| Crystal | Space group | System | Theory | Remark | Work function [eV] |
|---|---|---|---|---|---|
| AgAu3Pd3 | P6_3/m, No. 176 | (10-10) surface plane, 12.9 Å slab | r²SCAN | - | 5.00 |
| GaZr2Y | Cmcm, No. 63 | (1 1 0) surface plane, 12.5 Å slab | SCAN+rVV10 | - | 3.23 |
| Ca8Y | I4/mmm | (001) surface, 10.9 Å film | LDA | - | 2.63 |
| Hf2Au3Cu | - | (110) film, about 7 Å thick | WC | - | 4.31 |
| Pb2Pd | - | (100)-oriented slab, approximately 14 Å thick | HSE06 | - | 3.81 |
| Ni3Ti3GeSi2 | P-62m, No. 189 | (10-10) surface plane, 15.8 Å slab | LDA | - | 3.68 |
| Zn2La4O | I4/mmm, No. 139 | (0 0 1) surface plane, 21.8 Å slab | r²SCAN | - | 2.06 |
| Mo4Nb | Fmmm, No. 69 | (0 1 0) surface plane, 6.7 Å slab | N12 | - | 4.38 |
| Hf2TaIr | P4/mmm | (110) surface, 4.6 Å film | PBEsol | - | 4.09 |
| AlZn2BaGe | I4mm, No. 107 | (1 0 0) surface plane, 13.3 Å slab | HISS+SOC | - | 3.28 |
| Sn6AuPt2 | P-31m, No. 162 | (10-10) surface plane, 11.5 Å slab | LDA | doubtful | 4.61 |
| Au2Cu3In | P-62m | (10-10) surface, 8.5 Å film | r²SCAN+SOC | - | 4.96 |
| Ru2MoHf3 | P4/mmm, No. 123 | (1 1 0) surface plane, 11.4 Å slab | r²SCAN | - | 4.33 |
| Al3Cu2NiHf2Sc | Amm2, No. 38 | (0 1 0) surface plane, 22.3 Å slab | SOGGA | - | 3.60 |
| Pd2AuSn4 | R-3m | (10-11) surface, 3.7 Å film | r²SCAN | - | 4.36 |
| CeMg | Pm-3m, No. 221 | (1 1 0) surface plane, 8.0 Å slab | PBEsol | - | 3.30 |